bcc Mo bicrystal with an asymmetric Σ17 61.9° boundary, (1 -5 5)/(-7 -1 1), containing interstitial C, stability rank 48 (of 64 sites, from the most stable down) by ML interatomic potential, 0.71 solute atoms per nm² of area
functional: GGA-PBEsol
remark: not checked against measurements
E<sub>seg</sub> relative to the most stable site in bulk Mo (negative if bound): -0.52 eV